Simulation summary

| Crystal | Symmetry | Case | Functional | Remark | Formation energy [eV per atom] | experimental value |
|---|---|---|---|---|---|---|
| monoclinic CoPt2TiSi4 | Pm | - | GGA-PBE | - | -0.54 | - |
| hexagonal Pt4MgCd | P-6 | - | GGA-PBEsol | - | -0.40 | - |
| LaFeGa2O6 | I-42m | - | GGA-PBE | doubtful: it includes the strain energy of another functional's geometry | -1.84 | - |
| CoRu3GeSi3 | Pm | - | PET-OMat-S (machine-learned potential) | - | -0.44 | - |
| hexagonal tantalum nitride | P63/mmc | - | LDA | doubtful: it includes the strain energy of another functional's geometry | -1.60 | TaN (hexagonal): formation enthalpy = -251 kJ/mol (298 K) |
| tetragonal Mg2PCl | P-4m2 | - | GGA-PBE | - | -0.63 | - |
| hexagonal AlGaIn2O6 | P-6m2 | - | r²SCAN | doubtful: it includes the strain energy of another functional's geometry | -2.23 | - |
| InAlO3 | Cm | - | SCAN | - | -2.46 | - |
| rhombohedral Zn3PbS4 | R3m | - | GGA-PBE | doubtful: it includes the strain energy of another functional's geometry | -0.65 | - |
| K2CuAsCl6 | Fm-3m | - | rSCAN | doubtful: it includes the strain energy of another functional's geometry | -1.32 | - |
| PdNi3Si4 | Pmc21 | - | GGA-PBE | - | -0.49 | - |
| orthorhombic Pb2SSe | Pmm2 | - | AM05 | - | -0.61 | - |
| MnZnSeTe | P3m1 | - | PET-OMat-S (machine-learned potential) | not the ground state | -0.25 | - |
| trigonal Tl2CO | P3m1 | - | LAK | doubtful: it includes the strain energy of another functional's geometry | 0.56 | - |
| GdMn2 | F-43m | - | PET-OMat-S (machine-learned potential) | not the ground state | 0.12 | - |
| trigonal AlGaP2 | P3m1 | ordered P3m1 structure with 25% unlike-atom pairs | r²SCAN | - | -0.62 | - |